Calculated properties

PET-MAD-S 1.6 (machine-learned potential) run on InGa3As3Sb (P3m1) finished: volume = 25.8 Å³/atom
Stillinger-Weber (force field) run on trigonal HgZnSeTe (P3m1) finished: volume = 27.9 Å³/atom
r²SCAN run on rhombohedral TiAg3F7 (R3m) finished: volume = 13.2 Å³/atom
WC run on K2MgCdP2 (P-4m2) finished: volume = 24.7 Å³/atom